Computed values

Formula & Space group & System & Method & Remark & Result \\
\hline
hydroxylated monoclinic HfO2(-111), with 2.3 terminal OH and 2.3 bridging OH per nm² & - & C atom (in C6H17HfN2; bonded to 2 H, N and C; one of 2 alike) of the adsorbed product of the step O-Hf(NEtMe)3* → O-HfH(NEtMe)2* + MeN=CHMe (earlier: Hf(NEtMe)4 binds at O-H and loses NEtMe as HNEtMe), coverage 0.76 per nm² & r²SCAN ΔSCF on r²SCAN+rVV10 geometries & not checked against measurements; the product may have lower forms & C 1s CLS relative to C bonded to 2 H, one N and one C in an isolated Hf(NEtMe)4 molecule -0.18 eV; initial-state part of the C 1s shift (relative to C bonded to 2 H, N and C in gaseous Hf(NEtMe)4) 0.52 eV; final-state (screening) part of the C 1s shift (relative to C bonded to 2 H, N and C in gaseous Hf(NEtMe)4) -0.70 eV \\
cyclo[CH(O)CHCHCHCHCH]* + * → cyclo[CCHCH(O)CHCHCH]* + H* over Ir(211) & - & - & r²SCAN+rVV10//rev-vdW-DF2 & the same calculation in rev-vdW-DF2 missed its lab check & activation energy from the adsorbed reactant 0.83 eV \\
Ru(C6H6)(chd) adsorbed on Ru(0001) precovered with 2.5 CN per nm² & - & 1.59 nm² cell, chd: 1,3-cyclohexadiene & r²SCAN+rVV10//rev-vdW-DF2 & the same calculation in rev-vdW-DF2 missed its lab check on clean surfaces & adsorption energy E$_{ads}$ (negative = bound) -2.47 eV; adsorption energy relative to that on the clean surface (positive = destabilized) -0.32 eV \\
amorphous InGaZnO4 & - & O atom (bonded to 1 In, 2 Ga and 1 Zn; to 1 In and 2 Ga without the defect; 3.56 Å from the defect) at an O vacancy (charge 0; the missing O was bonded to 3 In and 1 Zn; nearest metals In at 1.7 Å, Zn at 1.7 Å, In at 2.3 Å, In at 2.6 Å and Ga at 3.6 Å) & r²SCAN & such values missed their lab check; a learned potential made the glass & ¹⁷O NMR quadrupolar coupling parameter C_Q 3.73 MHz; η$_{Q}$ 0.23 \\
4H-SiC & No. 186 & $\mathrm{Na_{C}}$, Wyckoff 2b site, 4-fold coordinated by Si, mean neighbour distance 1.88 Å & DD-RSH-CAM & - & zero-phonon transition energy for hole capture by the q = +1 defect 1.72 eV; E$_{rel}$ (h⁺ capture at q = +1) 0.42 eV; average phonon energy for hole capture in charge state +1 56 meV; classical hole capture barrier from the configuration coordinate diagram (initial charge +1) 1.00 eV; luminescence peak if a centre of charge +1 captures a hole radiatively 1.30 eV; emission FWHM at 300 K for hole capture in charge state +1 0.40 eV \\
tetragonal (P42/nmc) Hf0.5Zr0.5O2 & - & clamped to the polar phase's (111) plane at -3% biaxial strain, in its own lowest orientation, one quasi-random Hf16Zr16O64 cell & r²SCAN & the same calculation in r2SCAN+rVV10 missed its lab check; the tetragonal cell is distorted, and is tetragonal only on average & average low-frequency dielectric constant at constant strain 21.3; out-of-plane static permittivity at fixed strain, fourfold axis about 55° from the film normal 12.6; lowest principal static κ at fixed strain 12.3; intermediate principal static κ at fixed strain 17.1; highest principal static relative permittivity at constant strain 34.5 \\
adsorbed CoO on Co(0001) & - & - & rev-vdW-DF2 & - & ΔE$_{ZPE}$,ads 0.04 eV; net Bader charge of the adsorbate -0.65 e; adsorbate-induced work function change, one adsorbate per 0.85 nm² -0.36 eV; harmonic ν$_{max}$ of the adsorbate 412 cm⁻¹ \\
bare TiN(100) surface & - & N atom (bonded to 2 C and Hf, and to Ti of the surface; N-C 1.46 Å, N-Hf 2.10 Å, N-surface Ti 2.39 Å) of intact adsorbed Hf(NMe2)4, adsorbate coverage of 0.86 per nm² & RPBE ΔSCF on r²SCAN+rVV10 geometries & not checked against measurements; the hole is probably overscreened in this small cell & N 1s CLS (reference: N bonded to 2 C and Hf in gaseous Hf(NMe2)4, adsorbate-free surface WF added) -0.81 eV \\
a-In–Ga–Zn–O with cation ratio In:Ga:Zn = 5:1:3 & - & 11 O atoms (those within 4 Å of the defect) at an O vacancy (charge +2; the missing O was bonded to 3 In and 1 Ga; nearest metals In at 2.3 Å, In at 2.3 Å, Ga at 2.5 Å, In at 2.6 Å and In at 3.4 Å) & r²SCAN & not checked against measurements; a learned potential made the glass; without the cell's charged background, about 0.2 eV higher per unit of positive charge & mean initial-state O 1s core-level shift (CLS) in binding energy vs. the same atoms without the defect 0.19 eV \\
wurtzite GaN & No. 186 & $\mathrm{Se_{N}}$, net charge +1 e & HSE06 & - & Se–Ga interatomic distance (3 closest Ga neighbours) 2.29 Å; harmonic selenium–gallium stretch constant for the 3 closest gallium atoms 10.1 eV/Å²; Se–Ga distance (4th nearest Ga atom) 2.33 Å; Se–Ga stretching force constant for the 4th nearest Ga atom 8.4 eV/Å² \\
a-Al$_{2}$O$_{3}$ (7.2 OH/nm²) & - & H2 adsorbed on a full inhibitor layer of acetylacetone (enol) (bound by Hacac + OH* → C5H7O2* + H2O; 3.6 per nm²), 1.11 nm² of surface per supercell & transition-state theory on ωB97M-V//r²SCAN+rVV10 & r2SCAN+rVV10 missed its lab check on layers' densities and losses; one patch of a glass that a learned potential made; the slab has a lower form & log10 k$_{des}$ (k$_{des}$ in s⁻¹) for desorption of the intact molecule at 150 °C 12.8; log10 k$_{des}$ (k$_{des}$ in s⁻¹) for desorption of the intact molecule at 250 °C 13.0; log10 k$_{des}$ (k$_{des}$ in s⁻¹) for desorption of the intact molecule at 350 °C 13.0; log10 k$_{des}$ (k$_{des}$ in s⁻¹) for desorption of the intact molecule at 450 °C 13.1 \\
chain-C6 adsorbed on Si-terminated MnP-type RhSi(011) (axes b < a < c) & - & chain-C6: a chain of bare carbon atoms & optB88-vdW//rev-vdW-DF2 & the same calculation in rev-vdW-DF2 missed its lab check & formation energy referenced to gas-phase CH$_{4}$ and H$_{2}$ 11.90 eV \\
diamond cubic Si & - & $\mathrm{Vac_{Si}}$-$\mathrm{In_{Si}}$ complex, ground-state configuration in each charge state & r²SCAN & the spin is unsure & lowest principal value of the defect elastic dipole, q = -1, Fermi energy at the valence-band maximum (expansion positive) -18.3 eV; middle eigenvalue of the elastic dipole tensor, charge state -1, E$_{F}$ at the valence band maximum (positive for lattice expansion) -1.2 eV; largest eigenvalue of the defect force-dipole tensor at charge -1, with the Fermi level at the valence band edge (positive when the defect expands the lattice) -1.2 eV \\
wet-etch step in which aqueous H$_{3}$O⁺ breaks the Si-F bond of Si(SiH$_{3}$)$_{3}$-F (a model cluster for silicon previously etched with a halogen) by acid hydrolysis & - & no further explicit waters, etchant at 1 mol/L, direct path with no adduct & PBE0-D3(BJ)/SMD//B3LYP-D4 & this method missed its lab check; the change with temperature is unreliable; with so few waters the separated reactants lie too high, so the etchant seems too reactive & log10 of the Eyring rate constant per bond (s⁻¹) at 80 °C and 1 M etchant -14.8; log10 of the Eyring rate constant per bond (s⁻¹) at 160 °C and 1 M etchant -10.7 \\
reaction intermediate for cleavage of the Ga–O bond in GaF$_{2}$(H$_{2}$O)-OGa(OH)$_{2}$(H$_{2}$O) (Ga$_{2}$O$_{3}$ cluster model) by HF in aqueous solution & - & 3 further explicit waters, etchant at 1 mol/L, a path on which the metal first binds the new group; at this point: with the bond whole and a new group other than water on the metal & B3LYP-D4/C-PCM & - & distance between the central Ga and the leaving O 1.936 Å \\
the aqueous oxidation of the Si-Si bond of SiH2-SiH2 in the ring SiH2(SiH2)3 (a cluster model of amorphous silicon) by HO2⁻ & - & 3 further explicit waters, etchant at 1 mol/L, an alternative to the lowest path found, multistep oxidation & ωB97M-V/C-PCM//B3LYP-D4 & this method missed its lab check & overall free-energy barrier ΔG‡ (25 °C, largest climb from the reactants or any earlier minimum) 47.6 kJ/mol \\